Calculations on the reaction O-H* + V(NMe2)4 → O-V(NMe2)3* + HNMe2 (first ligand exchange) on monoclinic HfO2(-111) with hydroxyl coverages of 2.3 OH/nm² (terminal) and 2.3 OH/nm² (bridging) (1.31 nm² cell) with r2SCAN+rVV10 (remark: this method missed its lab check on barriers; a lower path may exist; the path ends above the lowest product, and the step's own rise may be far lower) yield a maximum uphill energy along the full pathway through desorption, from any state to any later one of 0.65 eV.
With HSE06-D3(BJ)//r2SCAN+rVV10, we obtain for the reaction O-H* + Al(NMe2)3 → O-Al(NMe2)2* + HNMe2 (first ligand exchange) on α-cristobalite SiO2(101) surface with 4.9 single silanol groups/nm² (1.63 nm² cell) (remark: r2SCAN+rVV10 missed its lab check on barriers; no saddle was found; the barrier from the intact adsorbed state is unknown; the path ends above the lowest product, and the step's own rise may be far lower) a maximum rise in energy from any state to a later one on the full reaction and desorption profile of 1.78 eV.
Calculations on near-surface diffusion of atomic N into the Mo(111) slab (the most weakly bound atom of an adsorbed layer of 9.7 N atoms/nm² (5 per cell), with the others left on the surface, from its most stable site up to 2.15 Å deep to that 2.15 to 4.3 Å deep) with RPBE on rescaled rev-vdW-DF2 geometries (remark: not checked against measurements; the layer reconstructs the surface, and other reconstructions may be lower; metastable, as a structure with one of the layer's atoms under the surface lies lower; a whole plane shifted sideways, so it may depend on the slab's size; a lower minimum on the outer side makes the barrier from there higher; the saddle leads to a state with another adatom moved) yield an E_a (overall, without ZPE) of 1.04 eV.
Calculations on inward diffusion of B at the ferromagnetic Ni(111) surface (2.1 B atoms/nm², from its most stable site on the surface to that up to 2.15 Å deep) with r2SCAN+rVV10 on rescaled rev-vdW-DF2 geometries (remark: not checked against measurements) yield an E_a (overall, without ZPE) of 1.13 eV.
Calculations on the reaction Si-H* + VOCl3 → Si-VOCl2* + HCl (ligand exchange on a hydrogen-ended surface) on Si(100)-(2×1):H, one H per surface dimer atom (1.18 nm² cell) with rev-vdW-DF2//r2SCAN+rVV10 (remark: not checked against measurements; includes a rearrangement after desorption) yield a maximum uphill energy along the full pathway through desorption, from any state to any later one of 1.35 eV.
With RPBE//r2SCAN+rVV10, we obtain for the etch step *Zr + *OH + HCl(g) + H2O(g) → *Zr-Cl + H2O(g) + H2O(g) (HCl turning OH into H2O, with H2O as the proton's relay) on hydroxylated m-ZrO2(-111), 2.3 terminal OH, 2.3 bridging OH and 2.3 H2O nm⁻² (1.33 nm² cell) (remark: not checked against measurements; no saddle was found; the barrier from the intact adsorbed state is unknown) a largest forward energy span between any two states of the reaction profile, including desorption of 0.54 eV.
Calculations on the ligand transfer F* + AlCl(CH3)2 → Cl* + AlF(CH3)2, which hands Cl to a top Hf atom (originally bonded to 6 F) on (100) HfF4 surface (1.52 nm² cell) with rev-vdW-DF2//r2SCAN+rVV10 (remark: r2SCAN+rVV10 missed its lab check on barriers; a higher saddle may lie on the way; a lower path may exist; a more strongly bound state lies off this path) yield an effective activation energy E_a,eff (largest uphill climb from any state to a later one, desorption included) of 1.46 eV.
With RPBE on rescaled rev-vdW-DF2 geometries, we obtain for outward diffusive transport of H at the mixed Si–Ti termination of Ti5Si3(0001) (the most weakly bound atom of an adsorbed layer of 10.4 H atoms/nm² (5 per cell), with the others left on the surface, from its most stable site 2.15 to 4.3 Å deep to that up to 2.15 Å deep) (remark: not checked against measurements) an E_a (overall, without ZPE) of 0.30 eV.
Calculations on the inward P diffusion step at the CoSi2(110) surface terminated by Co and Si (1.2 P atoms/nm², from its most stable site on the surface to that up to 2.15 Å deep) with rev-vdW-DF2 (remark: not checked against measurements; the saddle leads to a state with a displaced host atom) yield an E_a (overall, without ZPE) of 3.40 eV, a ZPE correction to the activation energy of -0.01 eV and an attempt frequency at 300 °C of 3.6e+12 s⁻¹.
With HSE06-D3(BJ)//r2SCAN+rVV10, we obtain for the reaction O-H* + Hf(NMe2)4 → O-Hf(NMe2)3* + HNMe2 (first ligand exchange) on amorphous InGaZnO4 with 6.9 OH/nm² (1.16 nm² cell) (remark: r2SCAN+rVV10 missed its lab check on barriers; a barrierless path may exist; a higher saddle may lie on the way; a lower path may exist; one patch of a glass that a learned potential made; the path ends above the lowest product, and the step's own rise may be far lower) a maximum uphill energy along the full pathway through desorption, from any state to any later one of 0.86 eV.
Calculations on outward diffusive transport of B at the mixed Al–Ru termination of RuAl(110) (1.3 B atoms/nm², from its most stable site 2.15 to 4.3 Å deep to that up to 2.15 Å deep) with rev-vdW-DF2 (remark: not checked against measurements) yield an E_a (overall, without ZPE) of 0.96 eV, a ZPE correction to the activation energy of -0.04 eV and an attempt frequency at 300 °C of 1e+13 s⁻¹.
Calculations on near-surface diffusion of atomic S into the Ta(110) slab (1.6 S atoms/nm², from its most stable site up to 2.15 Å deep to that 2.15 to 4.3 Å deep) with rev-vdW-DF2 (remark: not checked against measurements; a host atom moved far off its site; the saddle leads to a state with a displaced host atom) yield an E_a (overall, without ZPE) of 1.92 eV, a ZPE correction to the activation energy of -0.01 eV and an attempt frequency at 300 °C of 5.3e+12 s⁻¹.